| formula | symmetry | case | theory | remark | result |
|---|---|---|---|---|---|
| Ga3AlSbP3 | Pm | - | PET-OMAD-S (machine-learned potential) | - | cell volume per atom 22.0 Å³ per atom |
| GaPSSe<sub>3</sub> | P1 | under biaxial strain of +1.5% in the (001) plane | PBEsol | without LO-TO splitting | highest Γ-point phonon frequency 501 1/cm |
| In<sub>2</sub>MnZnF<sub>6</sub> | Fm-3m | - | PBEsol | without LO-TO splitting | highest Γ-point phonon frequency 455 1/cm |
| TiSe<sub>3</sub> | P2<sub>1</sub>/m | [010], [100] shear strain component = +2.4% | r2SCAN+D3(BJ) | - | ⟨d<sub>NN</sub>⟩ 2.452 Å; shortest center-to-vertex distance in the Ti coordination polyhedron 2.587 Å; longest center-to-vertex distance in the Ti coordination polyhedron 2.843 Å |
| YPd<sub>5</sub>Sn | P4/mmm | - | PET-OMAD-S (machine-learned potential) | - | cell volume per atom 17.6 Å³ per atom |
| Te<sub>2</sub>As<sub>2</sub>S | R-3m | - | BEEF-vdW | without LO-TO splitting | highest Γ-point phonon frequency 220 1/cm |
| YIn<sub>2</sub>ScN<sub>4</sub> | Pm | - | M11 | - | computed minimum direct band gap 7.192 eV |
| FeRu<sub>3</sub> | C2/m | - | PBEsol | not the ground state | heat of formation 0.15 eV/atom |